Calculated properties

tetragonal Mg2Ca2As2O [I4/mmm] was studied in HSE, where its calculated E_gap equals 1.74 eV.